Crystal; Space group; System; Method; Surface energy [J/m²]
monoclinic Ca2TiO4; P21/c, no. 14; (1 0 3) surface; r²SCAN; 0.85